r2SCAN predicts that Mg<sub>8</sub>ScY<sub>2</sub> (C2/m) has a Bader volume averaged over Y sites of 24.1 Å³, a Bader volume averaged over Sc sites of 20.3 Å³ and a Bader volume averaged over Mg sites of 25.1 Å³.
r²SCAN+rVV10 predicts that C8H23AgN2O5 (P-1) has a Bader volume averaged over Ag sites of 22.8 Å³, a Bader volume averaged over C sites of 7.6 Å³, a Bader volume averaged over O sites of 18.1 Å³, a Bader volume averaged over N sites of 12.6 Å³ and a Bader volume averaged over H sites of 5.0 Å³.
r²SCAN+U gives Na<sub>5</sub>O<sub>5</sub>Pu (C2/m) a Bader volume averaged over Na sites of 8.9 Å³, a Bader volume averaged over Pu sites of 15.2 Å³ and a Bader volume averaged over O sites of 18.3 Å³.
r²SCAN+rVV10 predicts that CrFr<sub>2</sub>S<sub>4</sub>V (Fddd) has a Bader volume averaged over Fr sites of 42.6 Å³, a Bader volume averaged over Cr sites of 12.4 Å³, a Bader volume averaged over V sites of 10.7 Å³ and a Bader volume averaged over S sites of 34.4 Å³.